Computed values

HF-treated Si(110) (starting termination of one H per top Si, uptake of 1.6 HF per nm²), recoil ejection of SiHF2 from the surface, kick along the outward normal to the group SiHF2 as a whole, which has 1 Si-Si bond to the surface and whose Si lies 0.91 Å below the highest atom, 1.25 nm² cell at 0 K / r²SCAN molecular dynamics (remark: this method missed its lab check on differences between elements' cohesive energies; the threshold for a recoil of one of its atoms alone could be quite different) / threshold energy for recoil ejection 4.85 eV / minimum recoil energy for ejection over the removal energy at frozen geometry 1.62
HfZrO4 (space group Pc), Ga on Hf's site next to La on Hf's site, polar orthorhombic phase, Hf and Zr in alternate (001) planes, charge -1, spin 1/2, about C1 symmetry, nucleus: O with 1 Ga at 1.93 Å, 1 O at 2.09 Å, 1 Zr at 2.13 Å and 1 La at 2.44 Å, 2.09 Å from the atom with the most spin / DD-PBE0 on HSE06 geometries (remark: this charge is never the stable one) / ¹⁷O isotropic hyperfine coupling constant -70.2 MHz / A_dip(¹⁷O) (A∥ = A_iso + 2A_dip) -70.7 MHz / site spin magnetisation (Voronoi-cell integration) 0.435 electrons
zinc-blende GaAs (space group F-43m), vacancy of As next to interstitial H, net spin 0 μB at charge 0 and 1 μB at charge -1, in a metastable form at charge 0 and -1 / DFT-r2SCAN (remark: one charge is never the lowest (negative U); such values missed their lab check) / reorganization energy in charge state 0, from the optimized geometry of charge state -1 0.36 eV / S (q = 0, from the q = -1 geometry) 31 / effective phonon energy at charge 0, 0/-1 configuration coordinate 11 meV / effective phonon energy at charge -1, 0/-1 configuration coordinate 12 meV / photoluminescence linewidth at 0 K for recombination of a valence-band hole with the defect in charge state -1 0.12 eV
Ti₃AlC(001)/monoclinic HfO₂(001)/Ti₃AlC(001), Ti atom (bonded to 1 H at 1.81 Å, 1 C at 2.16 Å and 3 Al at 2.67 to 2.83 Å; bonded to the added H; in the electrode's outer plane) at H on O's site (1.6 Å into the monoclinic HfO2(001) from the electrode's outer plane) in a stack / r²SCAN ΔSCF (remark: atoms' shifts narrowly missed their lab check; one small model of the interface; the stack's own moments are left out) / Ti 2p CLS vs. the same atom with the defect absent -0.21 eV
hydroxyl-terminated wurtzite ZnO(0001) with bridging OH at a surface density of 5.6 nm⁻², C atom (in C9H21O3Ti; bonded to H, O and 2 C; C-O 1.41 Å, C-C 1.52 Å; one of 2 alike) of the adsorbed product of the step O-H* + Ti(OiPr)4 → O-Ti(OiPr)3* + iPrOH, coverage 0.92 per nm² / HSE06 ΔSCF on r²SCAN+rVV10 geometries (remark: not checked against measurements; the slab has an unscreened polarization field; the product may have lower forms) / core-level C 1s binding-energy shift (relative to C bonded to H, O and 2 C in gaseous Ti(OiPr)4) -2.76 eV
OH-terminated m-ZrO₂(001) (7.5 bridging OH nm⁻²), surface O atom (bonded to 2 Zr, and to Hf of the adsorbate; 0.7 Å below the adsorbate-free surface's top heavy atom) beside the adsorbed product of the step O-Hf(NEtMe)3* + H2O → O-Hf(NEtMe)2(OH)* + HNEtMe (earlier: Hf(NEtMe)4 binds at O-H and loses NEtMe as HNEtMe), coverage 0.93 per nm² / r²SCAN ΔSCF on r²SCAN+rVV10 geometries (remark: its lab check passed, but had no case like this; the product may have lower forms) / BE(O 1s) relative to E_vac of the surface prior to adsorption (single-line experimental calibration) 534.59 eV / O 1s binding energy shift relative to the substrate peak -0.43 eV / O 1s BE shift from the substrate line (initial-state part only) -0.52 eV / final-state term of ΔEB(O 1s) relative to the substrate peak 0.09 eV
an In dangling bond (backed by two As and one O) with added Cl near the interface of Al2O3 on In-terminated InAs(001), 0.5 Å into the InAs from interface 2, the lower cation-terminated (001) face of InAs against Al2O3 / DFT-HSE06 (remark: one site in one model) / net spin moment, q = 0 0.00 μ_B / minimum bond length at the Cl atom (Cl–In bond), charge state 0 2.483 angstrom / net atomic charge on the Cl atom from IAO population analysis, charge state 0 -0.29 e
the reaction Rh(EtCp)(cod)* → Rh(cyclo[C(CHCH3)CHCHCHCH])(cod)* + H* on Rh(211) precovered with 7.3 CO per nm², 1.78 nm² cell, cod: 1,5-cyclooctadiene / RPBE//rev-vdW-DF2 (remark: the barrier may be too high, as the path starts above the reactants' lowest state; the reactant is unbound in this method, so this means little) / energy barrier for the surface reaction from the adsorbed initial state 2.27 eV
gaseous CH2=CF, name: 1-fluorovinyl radical / binary-encounter-Bethe (BEB) theory on Hartree-Fock orbitals with an ωB97M-V threshold (remark: not checked against measurements; its ionization threshold is unsure) / k_ion (Maxwellian electrons, kBT = 2 eV) 9e-17 m³/s / k_ion (Maxwellian electrons, kBT = 3 eV) 7.7e-16 m³/s
reaction of ClO⁻ with Si(OH)F-Si in aqueous solution (Si-Si bond oxidation, (100)-like edge of a Si10 cage cluster capped with H), 3 further explicit waters, etchant at 1 mol/L, multistep oxidation / ωB97M-V/SMD//B3LYP-D4 (remark: this method missed its lab check; rough, as its top isn't a saddle; only the oxidant's O transfer was searched, and its Cl transfer may be much faster) / gas-phase electronic energy term in the Gibbs free energy barrier ΔG‡ at 25 °C -131.3 kJ/mol / contribution of implicit solvation to the free energy of activation at 25 °C 77.8 kJ/mol / zero-point vibrational energy (ZPVE) contribution to the Gibbs energy of activation at 25 °C 11.8 kJ/mol / thermal enthalpy contribution to ΔG‡ at 25 °C -2.8 kJ/mol / −TΔS contribution to ΔG‡ at 25 °C 66.0 kJ/mol
(101̄0) face of beta-Si₃N₄ carrying 4.5 NH₂ and 4.5 NH groups per square nanometer, etch step (*N)3Si(NH2) + HCl(g) → (*N)3SiCl + NH3(g) (HCl replacing NH2), 1.32 nm² cell / r²SCAN+rVV10 / ZPVE term in ΔEr (sep. reactants → sep. products) 0.05 eV
(101) surface of α-cristobalite SiO₂ with 4.9 Q³ silanols/nm², band of the antisymmetric N-C stretch of CH3 bonded to N (3 modes per cell) at the reacting site after the step Zn-O-H* + Hf(NMe2)4 → Zn-O-Hf(NMe2)3* + HNMe2 (earlier: ZnMe2 binds at O-H and loses Me as CH4, then H2O replaces the grafted group's Me with OH, releasing CH4), 1.6 nm² cell / rev-vdW-DF2 (remark: such values missed their lab check in r2SCAN+rVV10; the product may have lower forms) / intensity-weighted mean harmonic frequency 1143 1/cm
Mo₃Si (space group #223), Cr3Si-type structure, in shear on (001) along [010], other stresses relaxed / DFT-PBEsol (remark: past the first instability in r2SCAN) / shear force per unit deformed area at 31.5% shear strain 23.9 GPa / shear force per unit deformed area at 35% shear strain 24.3 GPa / shear force per unit deformed area at 38.5% shear strain 24.3 GPa / shear force per unit deformed area at 42% shear strain 23.7 GPa
the gas-phase dissociative ionization e⁻ + Zn(SiCl3)Cl → Zn(SiCl3)⁺ + Cl + 2 e⁻ / CCSD(T)//ωB97X-D3(BJ) (remark: not checked against measurements) / thermodynamic threshold (T = 0 K) 11.79 eV
zinc-blende ZnS(110) with one H₂S per outermost Zn, two thirds intact and one third as SH + H, N atom (in C5H16NSi, which has no bond to the surface; bonded to H, 2 C and Si; donating an H bond to S) of reacted SiMe3(NMe2) (turned into C5H16NSi (with H from the slab, with no bond to the surface)), coverage 0.82 per nm² / PBEsol ΔSCF on r²SCAN+rVV10 geometries (remark: its lab check passed, but had no case like this; the surface is metastable, as it has a lower form; other products may be lower) / BE(N 1s) relative to E_vac of the surface prior to adsorption (single-line experimental calibration) 406.31 eV
amorphous phase of In-Ga-Zn-O with 1:2:1 cation stoichiometry, O atom (of a hydroxyl; neighbours Ga at 1.89 Å (which has 5 O), Zn at 2.00 Å (4 O); H at 0.976 Å; 0.98 Å from the defect) at interstitial H (charge +1; as a hydroxyl; nearest metals Ga at 2.4 Å, Zn at 2.6 Å, Ga at 2.7 Å, Ga at 3.3 Å and In at 3.4 Å), 1 eV broadening, energy scale calibrated to ZnO's measured peak / LAK with a full core hole on r²SCAN geometries (remark: such values missed their lab check; a learned potential made the glass) / oxygen K-edge XAS onset (0.25 Mb cross-section threshold) 533.99 eV / center of gravity of the O K-edge absorption from 528 to 548 eV 539.07 eV / O K-edge absorption peak energy (single peak) 537.7 eV